Relaxed structures from a DFT study of these cases:
- tetrakis(dimethylamido)hafnium adsorbed on a full inhibitor layer of trimethoxy(propyl)silane (bound by Si(nPr)(OMe)3 → SiC6H15O3* + ½ H2; 1.4 per nm²) on bare Co(0001)
- the reaction [C3H9O3Si]* + Hf(NMe2)4 → NMe2* + [C3H9O3Si]Hf(NMe2)3* (Hf(NMe2)4 = tetrakis(dimethylamido)hafnium) at a full inhibitor layer of trimethoxy(propyl)silane (bound by Si(nPr)(OMe)3 → SiC6H15O3* + ½ H2; 1.4 per nm²) on bare Co(0001)
- the reaction Hf(NMe2)4 → C8H23HfN4* + H* (by C-H scission; Hf(NMe2)4 = tetrakis(dimethylamido)hafnium) at a full inhibitor layer of trimethoxy(propyl)silane (bound by Si(nPr)(OMe)3 → SiC6H15O3* + ½ H2; 1.4 per nm²) on bare Co(0001)
- tetrakis(dimethylamido)hafnium adsorbed on a full inhibitor layer of trimethoxy(propyl)silane (bound by Si(nPr)(OMe)3 → SiC6H15O3* + ½ H2; 1.4 per nm²), less one molecule per cell, on bare Co(0001)
- the reaction Hf(NMe2)4 → Hf(NMe2)3* + NMe2* (Hf(NMe2)4 = tetrakis(dimethylamido)hafnium) at a full inhibitor layer of trimethoxy(propyl)silane (bound by Si(nPr)(OMe)3 → SiC6H15O3* + ½ H2; 1.4 per nm²), less one molecule per cell, on bare Co(0001)
- the reaction Hf(NMe2)4 → C8H23HfN4* + H* (by C-H scission; Hf(NMe2)4 = tetrakis(dimethylamido)hafnium) at a full inhibitor layer of trimethoxy(propyl)silane (bound by Si(nPr)(OMe)3 → SiC6H15O3* + ½ H2; 1.4 per nm²), less one molecule per cell, on bare Co(0001)
- the reaction [C3H9O3Si]* + Hf(NMe2)4 → NMe2* + [C3H9O3Si]Hf(NMe2)3* (Hf(NMe2)4 = tetrakis(dimethylamido)hafnium) at a full inhibitor layer of trimethoxy(propyl)silane (bound by Si(nPr)(OMe)3 → SiC6H15O3* + ½ H2; 1.4 per nm²), less one molecule per cell, on bare Co(0001)

They can include metastable forms and reference structures, such as a clean host or a free molecule. Learned potentials proposed many of the starting structures, and made any amorphous part.

A slab (C20Co112H54HfN4O6Si2, net moment 199.2 μB), relaxed in r2SCAN+rVV10 with the first 56 atoms held:
199
Lattice="13.0347 0 0 -6.5174 11.2884 0 0 0 27.5" pbc="T T F"
Co 3.724 0.537 6
Co 10.242 0.537 6
Co -0.466 1.344 6
Co 6.052 1.344 6
Co 1.862 2.15 6
Co 8.38 2.15 6
Co 4.19 2.957 6
Co 10.707 2.957 6
Co 0 3.763 6
Co 6.517 3.763 6
Co 2.328 4.569 6
Co 8.845 4.569 6
Co -1.862 5.375 6
Co 4.655 5.375 6
Co 0.465 6.182 6
Co 6.983 6.182 6
Co -3.724 6.988 6
Co 2.793 6.988 6
Co -1.397 7.794 6
Co 5.121 7.794 6
Co 0.931 8.601 6
Co 7.448 8.601 6
Co -3.259 9.407 6
Co 3.259 9.407 6
Co -0.931 10.213 6
Co 5.586 10.213 6
Co -5.121 11.02 6
Co 1.397 11.02 6
Co 5.121 0.269 8.001
Co 11.638 0.269 8.001
Co 0.931 1.075 8.001
Co 7.448 1.075 8.001
Co 3.259 1.881 8.001
Co 9.776 1.881 8.001
Co -0.931 2.688 8.001
Co 5.586 2.688 8.001
Co 1.397 3.494 8.001
Co 7.914 3.494 8.001
Co 3.724 4.3 8.001
Co 10.242 4.3 8.001
Co -0.465 5.107 8.001
Co 6.052 5.107 8.001
Co 1.862 5.913 8.001
Co 8.38 5.913 8.001
Co -2.328 6.719 8.001
Co 4.19 6.719 8.001
Co 0 7.526 8.001
Co 6.517 7.526 8.001
Co -4.19 8.332 8.001
Co 2.328 8.332 8.001
Co -1.862 9.138 8.001
Co 4.655 9.138 8.001
Co 0.466 9.945 8.001
Co 6.983 9.945 8.001
Co -3.724 10.751 8.001
Co 2.793 10.751 8.001
Co 3.726 0.544 10.041
Co 10.249 0.566 10.043
Co 6.051 1.344 10.04
Co -0.46 1.357 10.035
Co 4.189 2.971 10.037
Co 7.003 6.187 10.04
Co 7.454 8.615 10.042
Co -3.255 9.414 10.048
Co 3.256 9.396 10.048
Co -0.933 10.213 10.038
Co 5.594 10.217 10.033
Co -5.115 11.028 10.048
Co 1.396 11.023 10.025
Co 1.866 2.171 10.068
Co 8.391 2.166 10.084
Co 10.695 2.985 10.098
Co 0.021 3.765 10.064
Co 6.537 3.763 10.053
Co 2.32 4.586 10.109
Co 8.856 4.561 10.138
Co -1.874 5.375 10.096
Co 4.652 5.394 10.065
Co 0.498 6.18 10.063
Co -3.707 6.995 10.073
Co -1.393 7.78 10.065
Co 5.116 7.784 10.057
Co 0.946 8.599 10.056
Co 2.793 6.987 10.152
Co 11.67 0.269 11.938
Co 7.423 1.047 11.942
Co 5.569 2.672 11.941
Co -0.455 5.1 11.944
Co 6.062 5.101 11.928
Co 6.54 7.549 11.942
Co 4.678 9.169 11.935
Co 0.441 9.962 11.942
Co 2.794 10.766 11.903
Co 5.113 0.273 11.97
Co 0.93 1.054 11.955
Co 3.268 1.843 11.956
Co 9.785 1.839 12.046
Co -0.942 2.705 11.963
Co 3.744 4.258 11.993
Co 8.368 5.975 12.009
Co 0.021 7.52 11.954
Co -4.186 8.387 11.971
Co -1.854 9.165 11.957
Co 6.994 9.95 11.981
Co -3.724 10.757 11.975
Co 1.398 3.448 12.111
Co 7.861 3.47 12.067
Co -2.302 6.742 12.098
Co 4.25 6.736 12.068
Co 2.32 8.403 12.056
Co 10.261 4.312 12.289
Co 1.829 5.933 12.28
C 2.372 4.539 13.49
C 9.691 5.729 13.486
H 3.446 4.463 13.838
H 8.612 5.778 13.84
H 0.857 3 13.866
H -1.679 7.057 13.94
O 9.667 1.602 14.196
Si 9.632 3.302 14.161
Si 2.511 6.858 14.187
O 2.451 8.562 14.195
O 7.968 3.552 14.318
O 4.181 6.642 14.255
C 1.536 3.717 14.448
C -2.516 6.516 14.481
H -3.765 8.267 14.594
H 4.015 11.088 14.636
H 11.639 1.184 14.732
H 7.143 1.682 14.737
H 1.677 10.393 14.687
H 4.995 8.474 14.808
H 0.528 9.055 14.839
C 10.618 0.847 14.94
H 3.087 2.279 14.862
H 6.062 7.058 14.936
H -1.597 10.116 14.922
H 4.785 0.587 14.957
H 6.09 3.094 14.985
H 0.8 4.341 14.958
C 1.573 9.348 14.991
H -3.188 10.881 14.952
H 0.603 0.019 15.083
C 7.109 2.717 15.093
H -1.967 5.819 15.12
C 5.041 7.417 15.088
C -3.295 7.55 15.277
C 2.363 2.885 15.415
C -2.175 10.949 15.361
H -0.02 6.655 15.472
O 10.354 3.634 15.613
O 2.042 6.476 15.728
H -5.205 9.804 15.669
H -4.085 7.08 15.869
C -5.914 10.602 15.931
H 10.416 0.949 16.009
H 1.746 2.208 16.008
H -2.647 8.11 15.957
H 1.839 9.24 16.046
H 6.124 10.138 15.977
H 7.404 2.747 16.147
H 2.913 3.546 16.092
H 4.751 7.295 16.135
C 0.732 6.521 16.255
H 8.83 4.756 16.493
C 9.754 4.225 16.747
H 0.52 5.585 16.782
N -2.177 10.925 16.805
H -0.22 1.685 16.92
H 6.139 0.735 16.996
H 0.64 7.346 16.968
H -0.174 10.266 17.038
H -2.584 4.941 17.191
N -5.56 11.227 17.189
C -0.843 11.087 17.341
H 9.521 3.462 17.497
C -0.036 0.88 17.649
H 12.031 0.387 17.828
H 7.945 7.021 17.938
Hf -3.805 10.643 18.018
H -2.627 7.071 18.142
H 3.168 2.059 18.387
H 7.018 8.459 18.406
H -0.861 11.112 18.435
H 0.282 1.341 18.586
C 7.905 7.867 18.644
N -3.937 8.682 18.57
C -2.746 7.91 18.847
H -1.848 8.531 18.767
C 3.248 1.835 19.459
H 7.768 7.436 19.647
N 3.029 0.423 19.708
H 4.247 2.162 19.784
H -2.764 7.481 19.861
H 2.508 2.463 19.978
C 3.154 0.082 21.104
H -3.532 10.302 21.248
H 4.153 0.327 21.496
H 2.425 0.628 21.72

A slab (C20Co112H54HfN4O6Si2, net moment 199.4 μB), relaxed in r2SCAN+rVV10 with the first 56 atoms held:
199
Lattice="13.0347 0 0 -6.5174 11.2884 0 0 0 27.5" pbc="T T F"
Co 3.724 0.537 6
Co 10.242 0.537 6
Co -0.466 1.344 6
Co 6.052 1.344 6
Co 1.862 2.15 6
Co 8.38 2.15 6
Co 4.19 2.957 6
Co 10.707 2.957 6
Co 0 3.763 6
Co 6.517 3.763 6
Co 2.328 4.569 6
Co 8.845 4.569 6
Co -1.862 5.375 6
Co 4.655 5.375 6
Co 0.465 6.182 6
Co 6.983 6.182 6
Co -3.724 6.988 6
Co 2.793 6.988 6
Co -1.397 7.794 6
Co 5.121 7.794 6
Co 0.931 8.601 6
Co 7.448 8.601 6
Co -3.259 9.407 6
Co 3.259 9.407 6
Co -0.931 10.213 6
Co 5.586 10.213 6
Co -5.121 11.02 6
Co 1.397 11.02 6
Co 5.121 0.269 8.001
Co 11.638 0.269 8.001
Co 0.931 1.075 8.001
Co 7.448 1.075 8.001
Co 3.259 1.881 8.001
Co 9.776 1.881 8.001
Co -0.931 2.688 8.001
Co 5.586 2.688 8.001
Co 1.397 3.494 8.001
Co 7.914 3.494 8.001
Co 3.724 4.3 8.001
Co 10.242 4.3 8.001
Co -0.465 5.107 8.001
Co 6.052 5.107 8.001
Co 1.862 5.913 8.001
Co 8.38 5.913 8.001
Co -2.328 6.719 8.001
Co 4.19 6.719 8.001
Co 0 7.526 8.001
Co 6.517 7.526 8.001
Co -4.19 8.332 8.001
Co 2.328 8.332 8.001
Co -1.862 9.138 8.001
Co 4.655 9.138 8.001
Co 0.466 9.945 8.001
Co 6.983 9.945 8.001
Co -3.724 10.751 8.001
Co 2.793 10.751 8.001
Co 10.249 0.537 10.037
Co -0.464 1.341 10.045
Co 6.062 1.347 10.047
Co 0.012 3.761 10.042
Co 0.469 6.199 10.044
Co 6.998 6.189 10.044
Co 0.93 8.613 10.043
Co -3.254 9.409 10.048
Co 3.261 9.418 10.044
Co -5.121 11.02 10.044
Co 3.727 0.554 10.059
Co 1.874 2.156 10.088
Co 8.39 2.169 10.081
Co 4.187 2.963 10.069
Co 10.71 2.982 10.071
Co 6.544 3.765 10.061
Co 2.321 4.575 10.087
Co 8.858 4.572 10.123
Co -1.873 5.374 10.078
Co 4.639 5.385 10.082
Co -3.719 7.004 10.083
Co 2.814 6.994 10.079
Co -1.396 7.802 10.05
Co 5.114 7.786 10.081
Co 7.456 8.604 10.06
Co -0.929 10.226 10.055
Co 5.59 10.211 10.055
Co 1.403 11.029 10.061
Co 5.588 2.662 11.947
Co -0.45 5.101 11.938
Co 6.059 5.114 11.936
Co 5.106 0.277 11.982
Co 11.635 0.275 11.981
Co 7.458 1.048 11.984
Co 0.93 1.057 11.972
Co 9.812 1.844 11.986
Co -0.899 2.678 11.961
Co 3.733 4.291 12.028
Co 1.826 5.937 11.997
Co 8.36 5.93 12.023
Co -2.312 6.74 12.041
Co -0.006 7.539 11.979
Co 6.516 7.558 11.957
Co 2.317 8.347 11.98
Co -1.847 9.169 11.96
Co 4.65 9.168 11.97
Co 0.477 9.933 11.981
Co 6.997 9.943 11.98
Co -3.716 10.763 11.958
Co 2.801 10.75 11.974
Co 3.254 1.898 12.108
Co 1.407 3.485 12.067
Co 7.878 3.476 12.07
Co 10.283 4.294 12.097
Co 4.199 6.723 12.108
Co -4.19 8.363 12.074
C -3.682 7.034 13.419
C 2.799 3.283 13.458
H 3.508 4.187 13.698
H 8.675 6.146 13.728
Si 9.513 2.601 14.049
Si 2.636 7.709 14.094
O 7.884 2.992 14.199
O 10.233 4.12 14.33
O 4.052 6.795 14.302
H 0.711 1.611 14.385
H 2.165 10.767 14.627
H 11.164 0.301 14.705
H 2.217 0.758 14.719
H -0.824 3.54 14.692
O 1.434 6.737 14.725
C -3.152 7.562 14.75
H -3.192 8.658 14.745
H -2.08 7.33 14.806
H 5.542 8.182 14.758
H -1.434 10.685 14.764
C 2.374 2.916 14.868
H -1.193 5.259 14.879
H 5.967 6.462 14.921
C 1.607 1.616 15.02
H 6.16 3.626 15.09
C -1.579 4.252 15.051
C 5.178 7.2 15.078
O 2.889 8.905 15.211
H 0.925 9.614 15.152
C 7.234 3.629 15.296
H 1.766 3.748 15.25
C 1.948 9.958 15.337
O 9.83 1.74 15.416
H 7.58 4.66 15.401
H 4.462 0.871 15.51
H 3.264 2.886 15.514
C 10.91 0.851 15.623
H -4.985 9.716 15.662
C -1.434 11.277 15.697
H 6.117 0.338 15.854
H 8.098 7.172 15.912
H 6.507 10.548 15.875
H 11.8 1.393 15.961
C -3.858 7.01 15.98
H 1.29 1.464 16.055
H -1.756 4.088 16.118
H 9.355 5.937 16.079
C 1.492 6.356 16.096
H 4.906 7.246 16.136
H 7.435 3.075 16.216
H -1.016 8.703 16.229
H 0.674 5.659 16.294
H 2.44 5.86 16.331
H 2.01 10.362 16.35
H 10.626 0.125 16.386
C 7.259 9.927 16.385
H 6.768 8.977 16.643
H 1.38 7.228 16.747
N -1.936 10.514 16.822
H -3.503 7.506 16.886
C -1.113 9.357 17.108
H -0.095 9.642 17.412
H 4.619 3.329 17.453
N -5.241 10.572 17.561
H 2.155 3.657 17.652
H -1.544 8.766 17.921
H 5.328 1.842 18.1
Hf -3.38 11.198 18.087
H 12.508 0.214 18.195
N 3.232 1.94 18.26
C 4.532 2.579 18.257
H 1.191 2.393 18.433
C 2.163 2.894 18.446
C 6.768 10.814 18.558
H 6.266 9.882 18.861
H 4.74 3.096 19.206
H 2.254 3.426 19.405
H -3.996 8.601 19.392
H -5.833 11.255 19.465
N -3.005 10.379 19.913
C -3.437 9.034 20.228
H -2.584 8.37 20.441
H 4.514 0.724 20.768
C -2.312 10.996 21.023
H -4.094 9.011 21.112
H -1.411 10.429 21.304
H -2.948 11.055 21.919

A slab (C12Co112H30O6Si2, net moment 199.4 μB), relaxed in r2SCAN+rVV10 with the first 56 atoms held:
162
Lattice="13.0347 0 0 -6.5174 11.2884 0 0 0 25" pbc="T T F"
Co 3.724 0.537 6
Co 10.242 0.537 6
Co -0.466 1.344 6
Co 6.052 1.344 6
Co 1.862 2.15 6
Co 8.38 2.15 6
Co 4.19 2.957 6
Co 10.707 2.957 6
Co 0 3.763 6
Co 6.517 3.763 6
Co 2.328 4.569 6
Co 8.845 4.569 6
Co -1.862 5.375 6
Co 4.655 5.375 6
Co 0.465 6.182 6
Co 6.983 6.182 6
Co -3.724 6.988 6
Co 2.793 6.988 6
Co -1.397 7.794 6
Co 5.121 7.794 6
Co 0.931 8.601 6
Co 7.448 8.601 6
Co -3.259 9.407 6
Co 3.259 9.407 6
Co -0.931 10.213 6
Co 5.586 10.213 6
Co -5.121 11.02 6
Co 1.397 11.02 6
Co 5.121 0.269 8.001
Co 11.638 0.269 8.001
Co 0.931 1.075 8.001
Co 7.448 1.075 8.001
Co 3.259 1.881 8.001
Co 9.776 1.881 8.001
Co -0.931 2.688 8.001
Co 5.586 2.688 8.001
Co 1.397 3.494 8.001
Co 7.914 3.494 8.001
Co 3.724 4.3 8.001
Co 10.242 4.3 8.001
Co -0.465 5.107 8.001
Co 6.052 5.107 8.001
Co 1.862 5.913 8.001
Co 8.38 5.913 8.001
Co -2.328 6.719 8.001
Co 4.19 6.719 8.001
Co 0 7.526 8.001
Co 6.517 7.526 8.001
Co -4.19 8.332 8.001
Co 2.328 8.332 8.001
Co -1.862 9.138 8.001
Co 4.655 9.138 8.001
Co 0.466 9.945 8.001
Co 6.983 9.945 8.001
Co -3.724 10.751 8.001
Co 2.793 10.751 8.001
Co 10.25 0.539 10.036
Co -0.462 1.341 10.045
Co 6.063 1.35 10.046
Co 0.017 3.759 10.049
Co 0.473 6.199 10.048
Co 6.997 6.188 10.045
Co 0.927 8.615 10.042
Co -3.251 9.409 10.044
Co 3.262 9.42 10.037
Co -5.118 11.022 10.04
Co 3.728 0.553 10.053
Co 1.874 2.159 10.089
Co 8.388 2.172 10.079
Co 4.189 2.967 10.073
Co 10.712 2.981 10.072
Co 6.545 3.768 10.065
Co 2.319 4.575 10.104
Co 8.86 4.572 10.126
Co -1.87 5.372 10.078
Co 4.636 5.385 10.089
Co -3.717 7.002 10.079
Co 2.81 6.992 10.087
Co -1.397 7.801 10.052
Co 5.112 7.786 10.078
Co 7.455 8.603 10.051
Co -0.927 10.225 10.056
Co 5.59 10.213 10.052
Co 1.402 11.03 10.063
Co -0.446 5.098 11.938
Co 6.055 5.119 11.941
Co 5.112 0.278 11.975
Co 11.635 0.276 11.982
Co 7.46 1.05 11.984
Co 0.928 1.053 11.968
Co 9.801 1.845 11.983
Co -0.897 2.674 11.966
Co 5.594 2.664 11.953
Co 3.735 4.287 12.046
Co 1.824 5.935 12.014
Co 8.362 5.937 12.025
Co -2.314 6.738 12.042
Co -0.008 7.542 11.976
Co 6.515 7.558 11.951
Co -4.19 8.368 12.049
Co 2.314 8.366 11.972
Co -1.849 9.17 11.962
Co 4.648 9.17 11.962
Co 0.476 9.938 11.99
Co 6.998 9.942 11.97
Co -3.713 10.76 11.954
Co 2.802 10.754 11.975
Co 3.264 1.888 12.089
Co 1.414 3.467 12.101
Co 7.884 3.484 12.074
Co 10.289 4.296 12.098
Co 4.196 6.735 12.116
C -3.669 7.063 13.419
C 2.826 3.226 13.475
H 3.469 4.178 13.716
H 8.648 6.204 13.729
Si 9.507 2.6 14.044
Si 2.567 7.731 14.082
O 7.899 3.073 14.22
O 10.262 4.102 14.316
O 4.034 6.909 14.313
H 0.942 1.349 14.485
H 10.812 0.036 14.64
O 1.435 6.608 14.59
H -2.436 8.356 14.609
H 2.525 0.587 14.663
H -0.811 3.47 14.686
H 1.637 10.595 14.71
H -1.126 5.209 14.804
C -3.218 7.606 14.764
H 5.421 8.404 14.769
C 2.552 2.746 14.893
H 5.979 6.722 14.892
C 1.886 1.388 15.044
H 6.343 4.124 15.023
C -1.541 4.221 15.02
H -4.827 9.031 15.041
C 5.137 7.392 15.077
C 7.369 3.858 15.286
H -2.762 6.786 15.335
O 2.652 8.869 15.279
O 9.832 1.717 15.392
H 3.504 2.742 15.442
H 1.933 3.507 15.383
H 7.957 4.769 15.426
C 10.792 0.683 15.527
H 0.624 9.34 15.455
C 1.613 9.814 15.481
C -4.353 8.213 15.589
H 11.794 1.098 15.678
H 7.916 7.465 15.808
C 1.493 6.123 15.929
H 0.766 5.317 16.034
H 1.664 1.183 16.095
H -1.716 4.107 16.094
H 4.882 7.398 16.139
H 7.376 3.273 16.208
H 2.489 5.735 16.166
H 10.522 0.076 16.392
H -3.975 8.597 16.539
H 1.76 10.281 16.455
H 1.247 6.919 16.638

A slab (C20Co112H54HfN4O6Si2, net moment 199.2 μB), relaxed in r2SCAN+rVV10 with the first 56 atoms held:
199
Lattice="13.0347 0 0 -6.5174 11.2884 0 0 0 27.5" pbc="T T F"
Co 3.724 0.537 6
Co 10.242 0.537 6
Co -0.466 1.344 6
Co 6.052 1.344 6
Co 1.862 2.15 6
Co 8.38 2.15 6
Co 4.19 2.957 6
Co 10.707 2.957 6
Co 0 3.763 6
Co 6.517 3.763 6
Co 2.328 4.569 6
Co 8.845 4.569 6
Co -1.862 5.375 6
Co 4.655 5.375 6
Co 0.465 6.182 6
Co 6.983 6.182 6
Co -3.724 6.988 6
Co 2.793 6.988 6
Co -1.397 7.794 6
Co 5.121 7.794 6
Co 0.931 8.601 6
Co 7.448 8.601 6
Co -3.259 9.407 6
Co 3.259 9.407 6
Co -0.931 10.213 6
Co 5.586 10.213 6
Co -5.121 11.02 6
Co 1.397 11.02 6
Co 5.121 0.269 8.001
Co 11.638 0.269 8.001
Co 0.931 1.075 8.001
Co 7.448 1.075 8.001
Co 3.259 1.881 8.001
Co 9.776 1.881 8.001
Co -0.931 2.688 8.001
Co 5.586 2.688 8.001
Co 1.397 3.494 8.001
Co 7.914 3.494 8.001
Co 3.724 4.3 8.001
Co 10.242 4.3 8.001
Co -0.465 5.107 8.001
Co 6.052 5.107 8.001
Co 1.862 5.913 8.001
Co 8.38 5.913 8.001
Co -2.328 6.719 8.001
Co 4.19 6.719 8.001
Co 0 7.526 8.001
Co 6.517 7.526 8.001
Co -4.19 8.332 8.001
Co 2.328 8.332 8.001
Co -1.862 9.138 8.001
Co 4.655 9.138 8.001
Co 0.466 9.945 8.001
Co 6.983 9.945 8.001
Co -3.724 10.751 8.001
Co 2.793 10.751 8.001
Co 3.722 0.545 10.046
Co 10.251 0.563 10.041
Co -0.458 1.353 10.034
Co 6.049 1.35 10.039
Co 4.187 2.977 10.043
Co -0.936 10.217 10.032
Co 5.594 10.216 10.043
Co 1.399 11.028 10.019
Co 1.868 2.171 10.068
Co 8.392 2.171 10.083
Co 10.702 2.977 10.088
Co 0.024 3.759 10.063
Co 6.538 3.772 10.06
Co 2.327 4.587 10.109
Co 8.86 4.56 10.139
Co -1.872 5.374 10.105
Co 4.66 5.391 10.056
Co 0.499 6.176 10.051
Co 7.013 6.187 10.058
Co -3.705 6.992 10.08
Co 2.781 6.998 10.118
Co -1.397 7.78 10.057
Co 5.128 7.79 10.056
Co 0.944 8.607 10.053
Co 7.452 8.61 10.054
Co -3.258 9.416 10.051
Co 3.261 9.394 10.054
Co -5.116 11.024 10.054
Co 11.67 0.268 11.937
Co 7.421 1.052 11.937
Co 5.566 2.676 11.943
Co -0.435 5.084 11.936
Co 6.057 5.127 11.948
Co 0.016 7.515 11.928
Co 0.433 9.972 11.927
Co 2.799 10.761 11.899
Co 5.111 0.277 11.97
Co 0.934 1.065 11.951
Co 9.777 1.829 12.039
Co 3.27 1.853 11.961
Co -0.933 2.696 11.969
Co 3.761 4.281 12.01
Co 8.406 5.964 12.028
Co 4.207 6.749 12.001
Co 6.53 7.533 11.973
Co -4.191 8.373 11.971
Co -1.862 9.163 11.952
Co 4.675 9.155 11.958
Co 6.989 9.946 11.991
Co -3.722 10.755 11.989
Co 1.421 3.463 12.116
Co 7.844 3.48 12.065
Co -2.295 6.745 12.127
Co 2.311 8.41 12.066
Co 1.853 5.953 12.243
Co 10.269 4.264 12.267
C 2.392 4.589 13.477
C -3.21 5.644 13.525
H -1.543 7.068 13.743
H 3.478 4.608 13.812
H 0.971 3.009 13.969
H 8.812 5.791 13.974
O 9.574 1.584 14.18
Si 9.581 3.29 14.157
O 7.924 3.569 14.239
Si 2.142 6.959 14.212
O 2.128 8.671 14.208
C -2.165 6.316 14.378
H -3.623 10.045 14.4
C 1.623 3.776 14.497
H 6.851 10.181 14.476
H 1.247 10.493 14.525
H 11.484 0.916 14.672
H -1.374 5.619 14.656
H 0.135 9.113 14.664
H 3.675 10.991 14.699
H 7.024 1.785 14.831
C 10.435 0.742 14.938
H 6.031 3.258 14.938
C 1.151 9.462 14.878
H 3.228 2.409 14.954
H 0.895 4.418 14.995
O 3.607 6.699 14.957
H 5.155 8.065 15.009
C 7.031 2.848 15.09
O 0.938 6.617 15.308
H 7.332 6.848 15.271
H -3.472 7.778 15.276
H 2.927 0.201 15.416
H -0.925 3.21 15.418
H 0.54 0.341 15.471
C 2.515 3.045 15.487
C -3.657 10.394 15.453
C -6.037 10.529 15.519
C -2.667 7.101 15.574
C 4.344 7.697 15.647
O 10.089 3.665 15.688
H 3.72 8.55 15.93
H -2.762 10.009 15.948
H 10.287 0.921 16.007
H 6.195 5.72 16.012
H -1.863 7.695 16.016
H 1.324 9.429 15.959
H 7.334 2.978 16.132
H 3.082 3.769 16.08
H 7.931 5.398 16.103
C 7.179 6.198 16.136
N -4.859 9.951 16.119
H 6.092 10.264 16.078
H 1.934 2.416 16.166
C -1.629 3.539 16.189
H -3.053 6.418 16.333
H 4.779 7.256 16.545
H -1.29 4.505 16.577
C 1.111 6.637 16.713
H -1.612 2.811 17.006
H 2.063 7.086 17.013
H 1.083 5.615 17.107
H 0.296 7.207 17.168
N 7.263 6.953 17.367
Hf -5.052 8.807 17.799
H 4.993 9.074 17.997
H 5.85 5.79 18.442
H -1.535 9.824 18.361
C 6.892 6.141 18.512
H -3.054 10.713 18.518
H 7.531 5.248 18.603
H -1.579 7.328 18.645
N -3.248 8.623 18.703
H 4.839 10.701 18.682
C 5.243 9.692 18.864
C -2.497 9.847 18.897
H -3.13 6.557 19.008
N 6.671 9.709 19.09
C -2.537 7.459 19.172
H 6.982 6.711 19.444
H 4.698 9.277 19.727
H -2.279 10.034 19.959
H 0.166 0.231 20.192
H -2.309 7.526 20.246
C -6.024 10.471 20.271
H -4.944 10.47 20.436
H 6.539 10.054 21.174

A slab (C12Co112H30O6Si2, net moment 199.7 μB), relaxed in r2SCAN+rVV10 with the first 56 atoms held:
162
Lattice="13.0347 0 0 -6.5174 11.2884 0 0 0 25" pbc="T T F"
Co 3.724 0.537 6
Co 10.242 0.537 6
Co -0.466 1.344 6
Co 6.052 1.344 6
Co 1.862 2.15 6
Co 8.38 2.15 6
Co 4.19 2.957 6
Co 10.707 2.957 6
Co 0 3.763 6
Co 6.517 3.763 6
Co 2.328 4.569 6
Co 8.845 4.569 6
Co -1.862 5.375 6
Co 4.655 5.375 6
Co 0.465 6.182 6
Co 6.983 6.182 6
Co -3.724 6.988 6
Co 2.793 6.988 6
Co -1.397 7.794 6
Co 5.121 7.794 6
Co 0.931 8.601 6
Co 7.448 8.601 6
Co -3.259 9.407 6
Co 3.259 9.407 6
Co -0.931 10.213 6
Co 5.586 10.213 6
Co -5.121 11.02 6
Co 1.397 11.02 6
Co 5.121 0.269 8.001
Co 11.638 0.269 8.001
Co 0.931 1.075 8.001
Co 7.448 1.075 8.001
Co 3.259 1.881 8.001
Co 9.776 1.881 8.001
Co -0.931 2.688 8.001
Co 5.586 2.688 8.001
Co 1.397 3.494 8.001
Co 7.914 3.494 8.001
Co 3.724 4.3 8.001
Co 10.242 4.3 8.001
Co -0.465 5.107 8.001
Co 6.052 5.107 8.001
Co 1.862 5.913 8.001
Co 8.38 5.913 8.001
Co -2.328 6.719 8.001
Co 4.19 6.719 8.001
Co 0 7.526 8.001
Co 6.517 7.526 8.001
Co -4.19 8.332 8.001
Co 2.328 8.332 8.001
Co -1.862 9.138 8.001
Co 4.655 9.138 8.001
Co 0.466 9.945 8.001
Co 6.983 9.945 8.001
Co -3.724 10.751 8.001
Co 2.793 10.751 8.001
Co 6.055 1.348 10.041
Co -0.467 1.361 10.042
Co 6.531 3.766 10.034
Co 7.003 6.186 10.041
Co 0.928 8.607 10.035
Co 7.453 8.618 10.041
Co -3.255 9.42 10.044
Co 3.27 9.414 10.034
Co -5.119 11.031 10.042
Co 1.395 11.015 10.048
Co 3.728 0.548 10.052
Co 10.24 0.562 10.068
Co 8.393 2.147 10.055
Co 1.88 2.162 10.078
Co 4.192 2.96 10.071
Co 10.693 2.982 10.118
Co 0.016 3.76 10.053
Co 2.325 4.584 10.119
Co 8.87 4.579 10.097
Co -1.871 5.377 10.108
Co 4.646 5.385 10.075
Co 0.489 6.18 10.055
Co -3.714 6.998 10.081
Co 2.805 6.986 10.1
Co -1.402 7.788 10.067
Co 5.122 7.795 10.066
Co -0.929 10.22 10.052
Co 5.585 10.224 10.056
Co 6.079 5.093 11.939
Co 0.008 7.548 11.945
Co 6.545 7.545 11.94
Co 2.786 10.726 11.946
Co 5.11 0.275 11.981
Co 11.658 0.279 11.964
Co 7.434 1.043 11.954
Co 0.93 1.063 11.956
Co -0.903 2.722 11.992
Co 5.626 2.665 11.967
Co 7.921 3.454 11.952
Co 3.769 4.282 12.03
Co -0.446 5.09 11.956
Co 8.371 5.939 12.024
Co -4.191 8.382 11.97
Co 2.316 8.374 11.982
Co -1.858 9.171 11.967
Co 4.652 9.163 11.977
Co 0.461 9.942 11.991
Co 6.995 9.957 11.974
Co -3.714 10.769 11.971
Co 9.77 1.837 12.07
Co 3.268 1.879 12.072
Co 1.434 3.46 12.096
Co 1.843 5.937 12.095
Co -2.314 6.74 12.093
Co 4.249 6.738 12.052
Co 10.25 4.311 12.3
C 2.863 3.228 13.444
C 9.7 5.73 13.479
H 3.534 4.154 13.703
H 8.599 5.675 13.794
Si 2.669 7.657 14.047
O 10.141 1.559 14.139
H -1.827 7.129 14.122
O 4.299 7.264 14.199
Si 10.277 3.252 14.259
O 1.98 6.124 14.301
H 7.394 3.914 14.4
C -2.638 6.506 14.58
H 8.385 0.606 14.696
H -4.108 8.092 14.709
H 1.887 1.858 14.781
C 2.591 2.693 14.835
H 0.739 9.685 14.788
H 0.361 4.991 14.858
H 0.09 6.738 14.924
H 3.369 10.977 14.936
C 9.431 0.678 15.011
H 4.342 1.429 15.019
O -1.319 3.48 15.044
H 5.886 6.243 14.98
C 0.821 5.947 15.112
H -2.095 5.815 15.232
C 4.87 6.514 15.272
H 2.104 3.486 15.419
C 7.777 3.554 15.37
C -3.567 7.409 15.374
O 2.342 8.508 15.42
H 7.418 2.528 15.497
O 9.182 3.631 15.452
H 4.291 5.605 15.458
C 3.87 2.257 15.554
H 4.591 3.078 15.595
C 1.176 9.259 15.702
H 8.733 6.809 15.917
H 9.485 1.04 16.04
H -0.851 1.677 15.966
H -3.012 8.011 16.095
C -0.987 2.736 16.209
H 7.349 4.177 16.16
H 1.104 5.967 16.169
H 4.893 7.128 16.174
H 0.421 8.635 16.189
H 1.443 10.072 16.379
H 3.652 1.939 16.576
H -0.046 3.126 16.602
H 11.274 2.836 16.977
